Calculated properties

Crystal, Symmetry, System, Method, Remark, Result, experimental value
AlPO4, "I-4, No. 82", -, r2SCAN, -, G_VRH 23.97 GPa; Hill-averaged Young's modulus 54.08 GPa; C11 72.62 GPa; C12 -26.62 GPa; C13 17.77 GPa, "AlPO4 (berlinite, P3121): shear modulus = 33 GPa (298 K, isotropic average, constant electric field)"
V2AuCu, "P4/mmm, No. 123", -, LDA, -, computed electronic band gap 0.00 eV, -
CuPt, "Pmma, No. 51", -, WC, -, "near-Fermi-level density of states (DOS, window half-width ≈ 0.4 eV) 1.023 states/eV per atom", -
MoHgInF6, P312, on the lattice of MoZnInF6, PBEsol, -, max. atomic spin moment ms 1.796 μ_B, -
MgGaAsO, "Pca2_1, No. 29", -, r2SCAN, -, mean clamped-ion dielectric constant 7.298; static refractive index n(0) averaged over directions 2.701, -
K2MnCl4Br2, "I4/mmm, No. 139", "+2.4% biaxial strain in the (001) plane, other dimensions held", PBEsol, without LO-TO splitting, highest optical phonon frequency at Γ 342 cm^-1, -
AgHg2GaTe4, "I-42m, No. 121", +2.4% biaxial strain in the (001) plane, PBEsol+D3, -, V/N 31.3 A^3/atom, -
LiBaBO3, C2/m, -, SevenNet-0 (machine-learned potential), without LO-TO splitting, highest optical phonon frequency at Γ 1174 cm^-1, -
RbTaF3, Pm-3m, -1.5% biaxial strain in the (001) plane, PET-OMAD-S (machine-learned potential), without LO-TO splitting, highest optical phonon frequency at Γ 496 cm^-1, -
CaIrGe2, "R-3m, No. 166", -, r2SCAN, -, "near-Fermi-level density of states (DOS, window half-width ≈ 0.2 eV) 0.551 states/eV per atom; average electron speed at the Fermi level 4.406 10⁵ m/s", -
YPt2Al, "P6_3/mmc, No. 194", -, PET-OMat-S (machine-learned potential), -, G_VRH 49.54 GPa; Hill-averaged Young's modulus 131.3 GPa; C11 203.7 GPa; C12 114.3 GPa; C13 78.90 GPa; C33 185.1 GPa, -
Zr4B2SnGe, "P-6m2, No. 187", -, r²SCAN-L, -, V/N 18.6 A^3/atom, -